Calculated properties

Calculations on the (Al_{Ge}–H_{i}) defect complex in diamond-cubic germanium (space group Fd-3m) (at the measured lattice, charge 0, Cs symmetry, local vibrational mode: the 5th highest of 5, a bend or wag of H across its bonds to Ge and Al) with r2SCAN (remark: the cell may be too small) yield a KE(defect H)/KE(mode) of 0.72, a normalised kinetic energy distribution (KED) weight of the Ge atom contributing more to the mode out of 2 nearby of 0.08, a normalised kinetic energy distribution (KED) weight of the Ge atom contributing less to the mode out of 2 nearby of 0.08 and an angular deviation from ⟨110⟩ of the motion of the hydrogen atom in the defect of 0 °.
Calculations on the (B_{Ga}–Te_{As}) defect complex in zinc-blende gallium arsenide (space group F-43m) (charge +1, C3v symmetry, local vibrational mode: the highest of 2, 2-fold degenerate) with r2SCAN yield a KE(defect B)/KE(mode) of 0.93, a fraction of the mode's kinetic energy on an As atom 2.15 Å from the defect's B (largest fraction among 3 such atoms) of 0.02, a kinetic energy distribution (KED) fraction for the 2nd most contributing of 3 As atoms located 2.15 Å from the defect B of 0.02 and a fraction of the mode's kinetic energy on an As atom 2.15 Å from the defect's B (3rd largest fraction among 3 such atoms) of 0.02.
Calculations on the (Mg_{Si}–C_{i}) defect complex in 4H-silicon carbide (4H polytype, charge +1, Cs symmetry, local vibrational mode: the highest of 8, shared by the defect's Mg and C) with r2SCAN yield a KE(defect C)/KE(mode) of 0.45, a proportion of the vibrational mode's kinetic energy localised on one carbon atom 1.52 Å from the defect's carbon of 0.26, a fraction of the mode's kinetic energy on a C atom 1.89 Å from the defect's Mg atom of 0.10, a KE(defect Mg)/KE(mode) of 0.10 and a tilt of the defect C atom's oscillation direction away from the c-axis of 1 °.
Calculations on the (O_{i}–O_{i}) defect complex in zinc-blende SiGe (space group F-43m) (an ordered alloy, charge 0, Cs symmetry, local vibrational mode: the 5th highest of 7, mostly of atoms other than the defect's O and O) with r2SCAN yield a fraction of the mode's kinetic energy on a Si atom 1.61 Å from the defect's O atom of 0.77, a normalised kinetic energy distribution (KED) weight of the Ge atom contributing more to the mode out of 2 nearby of 0.08 and a normalised kinetic energy distribution (KED) weight of the Ge atom contributing less to the mode out of 2 nearby of 0.08.
With r2SCAN, we obtain for the (N_{O}–N_{O}) defect complex in anatase titanium dioxide (charge +2, Ci but nearly C2h symmetry, local vibrational mode: the only one, mainly a stretch of N-N) a proportion of the vibrational mode's kinetic energy carried by one atom of the defect's nitrogen pair of 0.50, a fraction of the mode's kinetic energy on the other of the two defect N atoms of 0.50 and an angle between the c axis and the displacement of the other of the two N atoms in the defect of 44 °.
Calculations on N_{S} in 2H-tungsten disulfide (space group P63/mmc) (2H polytype, at the measured lattice, charge -1, C3v symmetry, local vibrational mode: the 3rd highest of 3, mostly of atoms other than the defect's N, in a phonon gap) with r2SCAN yield a fraction of the mode's kinetic energy on a W atom 2.02 Å from the defect's N atom (largest fraction among 3 such atoms) of 0.29, a mode KE fraction on one W at 2.02 Å from defect N (2nd highest of 3 values) of 0.28 and a 3rd largest fractional contribution to the mode kinetic energy among the 3 W neighbors 2.02 Å away from the N of the defect of 0.26.
With r2SCAN, we obtain for the (Al_{Sn}–N_{O}) defect complex in rutile tin dioxide (space group P42/mnm) (charge +4, C1 symmetry, local vibrational mode: the 5th highest of 6 found about its light atoms) (remark: the defect has a further local mode, which wasn't calculated; may lie within the host's longitudinal optical band) a mode kinetic energy fraction on O at 1.77 Å from the defect Al atom (higher value of 2 such neighbors) of 0.35, a KE(defect Al)/KE(mode) of 0.25, a fraction of the mode's kinetic energy on an O atom 1.77 Å from the defect's Al (smaller fraction of 2 such atoms) of 0.21 and a tilt of the defect Al atom's oscillation direction away from the c-axis of 3 °.
Calculations on the (B_{N}–H_{i}) defect complex in h-boron nitride (space group P63/mmc) (at the measured lattice, charge 0, Cs symmetry, local vibrational mode: the only one, mainly a stretch of B-H) with r2SCAN yield a KE(defect H)/KE(mode) of 0.92, a KE(defect B)/KE(mode) of 0.08 and a tilt of the defect H atom's oscillation direction away from the c-axis of 45 °.
Calculations on the (Ca_{Ga}–Be_{i}) defect complex in hexagonal gallium nitride (charge +1, C1 but nearly Cs symmetry, local vibrational mode: the highest of 9 found about its light atoms, mainly a stretch of N-Be) with r2SCAN (remark: further local modes may be missing) yield a KE(defect Be)/KE(mode) of 0.67, a squared amplitude of the normalised mass-weighted eigenvector on one N atom at a distance of 1.59 Å from the defect Be of 0.29 and a tilt of the defect Be atom's oscillation direction away from the c-axis of 89 °.
With r2SCAN, we obtain for Ge on C's site next to interstitial C in C (space group Fd-3m) (charge +1, C1 but nearly Cs symmetry, local vibrational mode: the highest of 3 found about its light atoms, mainly a stretch of C-C) a KE(defect C)/KE(mode) of 0.51, a proportion of the vibrational mode's kinetic energy localised on one carbon atom 1.30 Å from the defect's carbon of 0.43, a proportion of the vibrational mode's kinetic energy localised on one carbon atom 1.35 Å from the defect's carbon of 0.05 and an angular deviation from ⟨100⟩ of the motion of the carbon atom in the defect of 25 °.
With r2SCAN, we obtain for the (Cd_{In}–P_{In}) defect complex in ZB indium phosphide (charge -1, C1 symmetry, local vibrational mode: the 7th highest of 10, mostly of atoms other than the defect's P, in a phonon gap) a proportion of the vibrational mode's kinetic energy localised on one phosphorus atom 2.26 Å from the defect's phosphorus of 0.48, a proportion of the vibrational mode's kinetic energy localised on one phosphorus atom 2.28 Å from the defect's phosphorus of 0.20, a proportion of the vibrational mode's kinetic energy localised on one phosphorus atom 2.23 Å from the defect's phosphorus of 0.12 and a mode KE fraction on one nearby In of 0.07.
Calculations on O on As's site next to Si on Al's site in zinc-blende AlAs (space group F-43m) (charge 0, C3v symmetry, local vibrational mode: the 8th highest of 8, 2-fold degenerate, in a phonon gap) with r2SCAN yield a fraction of the mode's kinetic energy on an Al atom 1.90 Å from the defect's O (largest fraction among 3 such atoms) of 0.13, a KE(defect O)/KE(mode) of 0.13, a kinetic energy distribution (KED) fraction for the 2nd most contributing of 3 Al atoms located 1.90 Å from the defect O of 0.13, a fraction of the mode's kinetic energy on an Al atom 1.90 Å from the defect's O (3rd largest fraction among 3 such atoms) of 0.13, a squared amplitude of the normalised mass-weighted eigenvector on a nearby As atom (highest value among 3 such atoms) of 0.05 and a squared amplitude of the normalised mass-weighted eigenvector on a nearby As atom (2nd largest value among 3 such atoms) of 0.05.